Calculated properties

When the band of the antisymmetric Si-O stretch of OH bonded to Si (mixed with the bend of OH bonded to Si; one mode per cell) at the reacting site before the step O-H* + (O)2Hf(C5H5)(NMe2)* → (O)3Hf(C5H5)* + HNMe2 (earlier: HfCp(NMe2)3 binds at O-H and loses NMe2 as HNMe2, then the grafted group loses NMe2 as HNMe2 to another O-H) on amorphous SiO2 with 4.1 OH per nm² (1.5 nm² cell) is calculated with r2SCAN+rVV10 (remark: such values missed their lab check in r2SCAN+rVV10; one small patch, and a learned potential made the glass), the harmonic wavenumber is 1039 1/cm.

We ran a mean-field microkinetic model on optB88-vdW//rev-vdW-DF2 (worse than guessing on published processes) on thermal ALD of Ru on Ru(0001) from Ru(PF3)5, then O3 (doses: 10 Pa for 2 s then 100 Pa for 10 s, with 5 s purges) (remark: this model missed its lab check; self-limited growth, with solid RuO2 favoured) and found that its net Ru growth per cycle at 300 °C is 0.47 atoms/nm².

We ran r²SCAN on an O atom (bonded to 1 In, 1 Ga and 2 Zn; 3.60 Å from the defect) at an O vacancy with one H 3.1 Å away (charge -1; as H on metal; the missing O was bonded to 3 Ga; the metals nearest to the vacant site are Ga at 1.6 Å, Ga at 2.3 Å, Ga at 2.6 Å, Ga at 3.0 Å and Zn at 3.2 Å) in amorphous oxide with a metal composition of In:Ga:Zn = 1:4:1 (remark: not checked against measurements; a learned potential made the glass; it may ionize in a larger cell; metals trap two of the electrons, and in HSE06 such forms are almost never as stable as charge +1; includes a lasting rearrangement of the glass; without the cell's charged background, about 0.2 eV higher per unit of positive charge; with the core hole its sign may differ) and found that its initial-state ΔBE(O 1s) vs. the O mean in the defect-free film is -0.26 eV and its change in the atom's initial-state O 1s binding energy on introducing the defect is -0.46 eV.

When an O atom (bonded to 2 In and 2 Zn at 2.03 to 2.22 Å) in amorphous oxide with a metal composition of In:Ga:Zn = 2:1:2 (no defects, quench #5) is calculated with HSE06 on r2SCAN geometries (remark: such values missed their lab check; a learned potential made the glass; the sign means little, as η is near 1), the ¹⁷O QCC (C_Q) is -2.67 MHz.

We ran DLPNO-CCSD(T)/CBS//B3LYP-D4 plus ωB97M-V/SMD solvation on the aqueous cleavage of the Si-N bond of SiF2-NH in the ring SiF2NH(SiH2NH) (a cluster model of silicon nitride) by water (3 further explicit waters, in pure water, associative path) (remark: this method missed its lab check) and found that its reactant-complex free energy at 25 °C, referenced to the free reactants is 26.2 kJ/mol, its G_rel of the 1st TS (forming Si–O bond, 25 °C, zero at separated reactants) is 31.0 kJ/mol, its free-energy difference at 25 °C (first intermediate, an adduct, minus separated reactants) is 29.2 kJ/mol, its G_rel of the 2nd TS (3 H transfers, T = 25 °C, zero at isolated reactants) is 36.1 kJ/mol, its relative Gibbs energy of the adduct INT2 (25 °C, separated reactants as zero) is -68.0 kJ/mol and its relative Gibbs energy of TS3 (Si-N scission, 25 °C, separated reactants = 0) is -66.8 kJ/mol.

We ran harmonic transition-state theory on RPBE//rev-vdW-DF2 on CF3CHCHC(CF3)O* → CF3CCHC(CF3)O* + H*, Al/Cu-terminated θ-CuAl2(101) (remark: the surface itself rearranges) and found that its decadic logarithm of the forward rate coefficient in s⁻¹ at 200 °C is -1.6, its decadic logarithm of the forward rate coefficient in s⁻¹ at 300 °C is 1.0 and its decadic logarithm of the forward rate coefficient in s⁻¹ at 400 °C is 2.9.

When the Ir-C pair (Ir on Cu's site and interstitial C) in Cu [Fm-3m] (108-site supercell, 4.08 Å apart, sharing 1 host neighbour, C beside 6 Cu) is calculated with RPBE on rescaled r2SCAN geometries (remark: not checked against measurements; may not be converged with the k-mesh), the binding energy of the complex (positive if association is favoured) is 0.016 eV.

We ran TASK on O_i near the o-Hf0.5Zr0.5O2(100)/a-SiO2 interface (interface 1, 1.3 Å into a-SiO2, charge 0: bonded to 1 O + 1 Si, charge -2: bonded to 1 Hf + 1 Si) (remark: one site in one model; the same calculation in HSE06 missed its lab check) and found that its position of the 0/-2 level above the valence-band top of orthorhombic Hf0.5Zr0.5O2 is 1.16 eV.

When the reaction O-H* + Sn(NMe2)4 → O-Sn(NMe2)3* + HNMe2 (first ligand exchange) on mixed OH- and H-terminated Si(100)-(2×1), one of each on every dimer, OH all on one side of the dimer row (1.18 nm² surface cell) is calculated with r2SCAN+rVV10 (remark: this method missed its lab check on barriers; a lower path may exist), the activation energy from the adsorbed state is 0.08 eV, the apparent activation energy (TS relative to the separated reactants) is -1.17 eV, the Ea,rev (from adsorbed products) is 0.73 eV and the ΔE‡_overall, largest rise from any state to a subsequent one, desorption step included is 0.59 eV.

When the scission of the Si-N bond of Si(OH)3-NH2 (a Si3N4 model cluster) by HF2⁻ in aqueous solution (cluster-continuum, 1 added explicit waters, etchant at 1 M, addition–elimination via an adduct) is calculated with DLPNO-CCSD(T)/CBS//B3LYP-D4 plus ωB97M-V/SMD solvation (remark: this method missed its lab check; the change with temperature is unreliable; with so few waters the barrier may be far off; ωB97M-V's Si-N barriers are far below those from measured etch rates), the log10 of the per-bond transition state theory rate in s⁻¹ at 80 °C in 1 M etchant is 4.0.

When the In-N hydrolysis step in acidic wet etching of InN (modeled by the In(OH)F(H2O)-NHIn(OH)2(H2O) cluster) with aqueous H3O⁺ (with 3 extra water molecules treated explicitly, 1 mol L⁻¹ etchant, via hydrolysis) is calculated with r2SCAN-D4/SMD//B3LYP-D4 (remark: this method missed its lab check; includes the metal's uptake of water; the metal may hold too few waters; forms with a further bridge, which can be much lower, were left out), the reactant-complex free energy at 25 °C, referenced to the free reactants is -83.4 kJ/mol, the ΔGTS (relative to separated reactants, In-N breaking, H transfer, T = 25 °C) is -9.9 kJ/mol and the Gibbs energy ΔG of the post-reactive complex relative to the reactants at infinite separation (25 °C) is -99.5 kJ/mol.

We ran r2SCAN ΔSCF on r2SCAN+rVV10 geometries on a Zn atom (in C2H5Zn; bonded to C, and to 3 O of the surface) of the adsorbed product of the step O-H* + ZnEt2 → O-ZnEt* + C2H6 on hydroxylated m-ZrO2(-111) surface with terminal OH, bridging OH and H2O coverages of 2.3, 2.3 and 2.3 nm⁻² (surface concentration Γ = 0.75 nm⁻²) (remark: its lab check passed, but had no case like this; its calibration, in a metal, may not carry over; the product may have lower forms) and found that its Zn 2p3/2 BE (vs. E_vac of the adsorbate-free surface, one-point calibration to experiment) is 1026.14 eV.

When Si on Ga's site next to interstitial N in wurtzite GaN [P63mc] (in its lowest form at each charge) is calculated with DD-r2SCAN (remark: not checked against measurements), the lowest eigenvalue of the elastic dipole tensor in charge state +1, with the Fermi level at the VBM (positive for lattice expansion) is 4.7 eV, the middle eigenvalue of the elastic dipole tensor, charge state +1, EF at the valence band maximum (positive for lattice expansion) is 6.8 eV and the maximum eigenvalue of the elastic dipole tensor Pij for q = +1 and EF = E_VBM (positive = expansive) is 16.5 eV.

We ran harmonic transition-state theory on RPBE//rev-vdW-DF2 on Mo(NH3)P(PF3)* dissociation to MoP(PF3)* + NH3* on β-Mo2N(001) (Mo/N termination) and found that its decadic logarithm of the forward rate coefficient in s⁻¹ at 200 °C is 6.3, its decadic logarithm of the forward rate coefficient in s⁻¹ at 300 °C is 7.6 and its decadic logarithm of the forward rate coefficient in s⁻¹ at 400 °C is 8.5.

We ran RPBE//r2SCAN+rVV10 on the etch step *OH + *OH → *O + H2O(g) (H2O forming from OH and a neighbouring OH; once the site has reacted with 2 HCl) on bare monoclinic WO3(001) (1.08 nm² cell) (remark: not checked against measurements; other bonds change too; the initial surface may have a lower form) and found that its reaction energy to separated products at the most favourable site found is -0.29 eV.

We ran RPBE on rescaled r2SCAN geometries on a freestanding 0.57-nm-thick (001)-oriented thin film of tantalum phosphide [I4_1md] (asymmetric slab of 4 atomic layers, ordered O adlayer (9 atoms/nm²) on the Ta-terminated top surface, 300 K, transport along the higher-conductivity in-plane <100> direction) (remark: not checked against measurements; for the clean film: functionals differ widely on its moments) and found that its fraction of the adsorbate-free film's ballistic conductance along the same lattice direction is 0.814.

We ran rev-vdW-DF2 on CHCHC* on Al-terminated NiAl(100) and found that its total net Bader charge summed over the adsorbate atoms is -2.49 e, its work function shift on adsorption at 1 adsorbate per 1.0 nm² is -0.22 eV and its wavenumber of the stiffest harmonic adsorbate mode is 2997 1/cm.

When Pca2₁ Hf0.25Zr0.75O2 with 6.25% Si on the cation sites (fully relaxed (zero stress), one Zr23Hf7Si2O64 SQS realization, single ferroelectric domain, Voigt axes 1 ∥ long lattice vector and 3 ∥ P counted from fluorite) is calculated with PBEsol (remark: not checked against measurements; a more distorted form of the stress-free polar phase is lower), the d33,f (clamped film, along c) is -5.41 pm/V.

We ran r²SCAN on an O vacancy (charge 0) in amorphous oxide with a metal composition of In:Ga:Zn = 2:1:3 (remark: not checked against measurements; a learned potential made the glass; with the core hole its sign may differ; some sites may ionize in a larger cell; some sites include a lasting rearrangement of the glass) and found that its initial-state O 1s binding energy shift (averaged over O atoms within 4 Å of the defect, relative to the same atoms in the defect-free structure, mean of 27 sites) is 0.04 eV, its defect-induced change in the average initial-state 1s binding energy of the same oxygen atoms within 4 Å of the defect (minimum across 27 sites) is -0.13 eV, its initial-state O 1s ⟨EB(with defect) − EB(without defect)⟩ over the same O atoms within 4 Å of the defect (maximum of 27 sites) is 0.19 eV and its O 1s initial-state core-level shift, 1σ across 27 sites, per-site mean over O within 4 Å of the defect, relative to the same atoms without the defect is 0.08 eV.

We ran rev-vdW-DF2 on a bilayer of GaSe-type In2SSe (Se-In-In-S from the bottom) on GaSe-type In2SSe (S-In-In-Se from the bottom) midway between AbbA BccB and AbbA CaaC stacking (bottom-up stacking notation, uppercase anions) (remark: not checked against measurements; sensitive to the choice of valence shells) and found that its sliding energy measured from the AbbA BccB registry is 17.64 meV per unit cell and its van der Waals gap (distance between facing atomic planes) is 3.172 angstrom.

We ran transition-state theory on r2SCAN+rVV10 on a single Hf adatom at a close-packed step on vicinal Mo(110) (remark: this method missed its lab check on barriers; the program warned about an electronic state; the slab's magnetism may be an artefact) and found that its rate constant k(25 °C) per path for terrace hops is 1.1e+06 s⁻¹, its rate constant k(100 °C) per path for terrace hops is 1.9e+07 s⁻¹, its rate constant k(250 °C) per path for terrace hops is 4.5e+08 s⁻¹ and its rate constant k(400 °C) per path for terrace hops is 2.6e+09 s⁻¹.

When one triplet O2 molecule in amorphous Nb2O5 (at one cell's lowest site, centred 2.83 Å from the nearest atom of the undisturbed glass, closest contact O to Nb 2.82 Å) is calculated with r2SCAN on r2SCAN+rVV10 geometries (remark: not checked against measurements; a learned potential made the glass; the search can miss sites where the gas takes an electron or reacts), the insertion energy (from the gas phase, negative when bound) is -0.15 eV.

We ran r2SCAN+rVV10 on the reaction Ge-Se + H2 → Ge-H + H-Se of one molecule with one Ge-Se bond in non-crystalline GeSe (one bond selected for low E_product, r = 2.4 Å, θ(Ge–Se–Ge) = 94°, nearest neighbors of attacked Ge: 4 Se, of leaving Se: 2 Ge) (remark: not checked against measurements; a learned potential made the glass) and found that its energy of the pre-reaction complex relative to the gas-phase molecule and the bare glass is 0.18 eV.

When H transfer to the surface, SiHOC(CH3)(CHC(CH3)(O))* → SiOC(CH3)(CHC(CH3)(O))* + H*, on Co/Si-terminated CoSi2(110) is calculated with rev-vdW-DF2 (remark: this method missed its lab check), the barrier height from the adsorbed reactant to the transition state is 0.49 eV.